Computed values

We ran BEEF-vdW on rev-vdW-DF2 geometries on an ordered monolayer of the sulfonic acid C8H18O3S (R-SO3H → RSO3* + H*, R = octyl, H* on a surface anion) on bare α-Al2O3(0001) (remark: not checked against measurements; a small difference, which magnifies errors) and found that its grafting energy per additional molecule between grafting densities of 2.56 and 3.41 nm⁻² (negative = favourable) is -3.1 eV and its grafting energy per additional molecule between grafting densities of 3.41 and 5.11 nm⁻² (negative = favourable) is -0.7 eV.

When an ordered monolayer of the carboxylic acid C13H26O2 (R-COOH → RCOO* + ½ H2, R = dodecyl) on pristine (100) face of TiN is calculated with optB88-vdW on rev-vdW-DF2 geometries (remark: not checked against measurements; a small difference, which magnifies errors), the grafting energy per additional molecule between grafting densities of 3.20 and 3.74 nm⁻² (negative = favourable) is -4.4 eV and the grafting energy per additional molecule between grafting densities of 3.74 and 4.48 nm⁻² (negative = favourable) is -4.0 eV.

We ran r2SCAN+rVV10 on rev-vdW-DF2 geometries on an ordered monolayer of the sulfonic acid C4H10O3S (R-SO3H → RSO3* + ½ H2, R = butyl) on clean W(110) (remark: not checked against measurements; a small difference, which magnifies errors) and found that its grafting energy per additional molecule between grafting densities of 3.54 and 4.04 nm⁻² (negative = favourable) is -3.4 eV and its grafting energy per additional molecule between grafting densities of 4.04 and 4.72 nm⁻² (negative = favourable) is -3.3 eV.

We ran optB88-vdW on rev-vdW-DF2 geometries on an ordered monolayer of the sulfonic acid C18H38O3S (R-SO3H → RSO3* + ½ H2, R = octadecyl) on bare Ru(0001) (remark: not checked against measurements; a small difference, which magnifies errors) and found that its grafting energy per additional molecule between grafting densities of 3.17 and 3.97 nm⁻² (negative = favourable) is -4.5 eV and its grafting energy per additional molecule between grafting densities of 3.97 and 4.54 nm⁻² (negative = favourable) is -4.0 eV.

When an ordered monolayer of the phosphonic acid C8H19O3P (R-PO(OH)2 → RPO3H* + H*, R = octyl, H* on a surface anion) on bare wurtzite ZnO(10-10) is calculated with BEEF-vdW on rev-vdW-DF2 geometries (remark: not checked against measurements; a small difference, which magnifies errors; at one density or more, a proton has passed between the heads, so the equation gives their average form), the grafting energy per additional molecule between grafting densities of 2.98 and 3.98 nm⁻² (negative = favourable) is -2.0 eV.

We ran optB88-vdW on rev-vdW-DF2 geometries on an ordered monolayer of the phosphonic acid C2H7O3P (R-PO(OH)2 → RPO3H* + H*, R = ethyl, H* on a surface anion) on bare m-HfO$_2$(001) surface (remark: not checked against measurements; a small difference, which magnifies errors; at one density or more, protons moved, so the layer isn't quite the equation's product; at one density or more, includes a rearrangement of the surface) and found that its grafting energy per additional molecule between grafting densities of 2.53 and 3.79 nm⁻² (negative = favourable) is -3.0 eV.

When an inhibitor layer of FC6H4NH2 (bound by FC6H4NH2 → C6H5NF* + ½ H2) on clean Cu(111) (1.48 nm² surface unit cell) is calculated with rev-vdW-DF2//r2SCAN+rVV10 (remark: r2SCAN+rVV10 missed its lab check on layers' densities and losses), the reaction energy per additional molecule on increasing the coverage from 0 to 0.7 nm⁻² is -0.09 eV, the reaction energy per additional molecule on increasing the coverage from 0.7 to 1.3 nm⁻² is -0.14 eV, the reaction energy per additional molecule on increasing the coverage from 1.3 to 2 nm⁻² is -0.09 eV, the reaction energy per additional molecule on increasing the coverage from 2 to 2.7 nm⁻² is -0.24 eV, the reaction energy per additional molecule on increasing the coverage from 2.7 to 3.4 nm⁻² is -0.27 eV and the reaction energy per additional molecule on increasing the coverage from 3.4 to 4 nm⁻² is -0.20 eV.

We ran optB88-vdW on rev-vdW-DF2 geometries on an ordered monolayer of the sulfonic acid C4H10O3S (R-SO3H → RSO3* + H*, R = butyl, H* on a surface anion) on bare m-WO$_3$(001) surface (remark: not checked against measurements; a small difference, which magnifies errors; at one density or more, protons moved, so the layer isn't quite the equation's product) and found that its grafting energy per additional molecule between grafting densities of 1.84 and 3.69 nm⁻² (negative = favourable) is -1.7 eV.

We ran optB88-vdW//r2SCAN+rVV10 on an inhibitor layer of butyl(dimethylamino)dimethylsilane (bound by SiMe2(nBu)(NMe2) → SiC8H20N* + ½ H2) on clean Mo(110) (1.54 nm² surface unit cell) (remark: r2SCAN+rVV10 missed its lab check on layers' densities and losses; its electronic state is in doubt) and found that its reaction energy per additional molecule on increasing the coverage from 2 to 2.6 nm⁻² is -0.47 eV.

We ran BEEF-vdW on rev-vdW-DF2 geometries on an ordered monolayer of the alcohol C18H38O (R-OH → RO* + H*, R = octadecyl, H* on a surface anion) on bare m-ZrO$_2$($\bar{1}$11) surface (remark: not checked against measurements; a small difference, which magnifies errors; at one density or more, protons moved, so the layer isn't quite the equation's product) and found that its grafting energy per additional molecule between grafting densities of 2.25 and 4.51 nm⁻² (negative = favourable) is -1.2 eV.

We ran r2SCAN+rVV10 on an inhibitor layer of hexamethyldisilazane (bound by SiMe3(NHSiMe3) + H* → SiC3H9* + SiC3H11N) on a-SiO$_2$ with a surface OH coverage of 4.1 per nm² (1.45 nm² surface unit cell) (remark: this method missed its lab check on layers' densities and losses; one patch of a glass that a learned potential made; the slab has a lower form) and found that its reaction energy per additional molecule on increasing the coverage from 0 to 0.7 nm⁻² is -0.87 eV, its reaction energy per additional molecule on increasing the coverage from 0.7 to 1.4 nm⁻² is -0.85 eV, its reaction energy per additional molecule on increasing the coverage from 1.4 to 2.1 nm⁻² is -0.63 eV, its reaction energy per additional molecule on increasing the coverage from 2.1 to 2.8 nm⁻² is -0.47 eV and its reaction energy per additional molecule on increasing the coverage from 2.8 to 3.4 nm⁻² is -0.26 eV.

We ran optB88-vdW//r2SCAN+rVV10 on an inhibitor layer of butanethiol (bound by BuSH → C4H9S* + ½ H2) on clean Pt(111) (1.67 nm² surface unit cell) (remark: r2SCAN+rVV10 missed its lab check on layers' densities and losses) and found that its reaction energy per additional molecule on increasing the coverage from 4.2 to 4.8 nm⁻² is -0.78 eV, its reaction energy per additional molecule on increasing the coverage from 4.8 to 5.4 nm⁻² is -0.84 eV and its reaction energy per additional molecule on increasing the coverage from 5.4 to 6 nm⁻² is -0.31 eV.